Simulation summary

Calculations on YAlN2 [P2/m] with PET-MAD-S 1.6 (machine-learned potential) yield an atomic volume of 11.6 Å³ per atom. With HSE12s+SOC, we obtain for HfZrNi4Al2 [P-6m2] an atomic volume of 14.2 Å³ per atom. With PET-OMAD-S (machine-learned potential), we obtain for ordered AlP<sub>0.5</sub>Sb<sub>0.5</sub> [P3m1] (+3% isotropic strain within the (0001) plane) an atomic volume of 25.5 Å³ per atom. With r²SCAN, we obtain for AgCu2PS4 [Pmn21] (+0.8% biaxial strain in the (001) plane) an atomic volume of 18.7 Å³ per atom. With PET-OMat-S+D3(BJ) (machine-learned potential), we obtain for InAlGaBP<sub>4</sub> [Pm] an atomic volume of 18.7 Å³ per atom. Calculations on Ru<sub>2</sub>TiCN<sub>2</sub> [P-3m1] with GGA-PBEsol yield an atomic volume of 9.5 Å³ per atom. With DFT-LDA, we obtain for PbSnTl<sub>2</sub>Se<sub>3</sub> [Cm] an atomic volume of 27.9 Å³ per atom. With GGA-PBEsol, we obtain for ordered LiIn<sub>0.5</sub>Ga<sub>0.5</sub>O<sub>2</sub> [I-4] (at 6 GPa) an atomic volume of 11.0 Å³ per atom.